Simulation summary

Crystal & Symmetry & Theory & DOS near E$_F$ (about ±0.2 eV) [states/eV per atom] \\
\hline
LaPtGaN & P4/nmm & DFT-PBEsol & 0.320 \\